Computed values

formula, space group, theory, result
hexagonal CuInY, "P-62m, #189", r2SCAN, "ħω_p (intraband, unscreened) 3.73 eV; lowest bare plasma energy over all polarisations 2.44 eV; lowest plasmon energy ħω_pl 13.08 eV; α_s (opaque sample) 43 %; luminous transmittance of a 10 nm thick film 26 %; bandwidth of hyperbolic dispersion 0.00 eV"
triclinic C14H8Mn2N12W, "P-1, #2", r2SCAN+rVV10, total magnetic moment per atom 0.00 μ_B/atom